Ta<sub>3</sub>Nb<sub>2</sub>Fe (Cmmm, no. 65), treated as non-magnetic
functional: HISS
D(E) averaged from about 0.4 eV below to about 0.4 eV above E<sub>F</sub>: 0.688 states/eV per atom